Computed values

We ran DFT (r2SCAN) on Th3P4-type Nd3S4 and found that its g(EF) is 0.69 per eV per atom.
We ran DFT (r2SCAN) on CaEuAu2Ge2 in Imm2 and found that its g(EF) is 0.35 per eV per atom.
When Sr3Zn4Ga2 in #12 is calculated with DFT (r2SCAN), the g(EF) is 0.58 per eV per atom.
When Y2PdZn3Ga4 in #115 is calculated with DFT (r2SCAN), the g(EF) is 0.36 per eV per atom.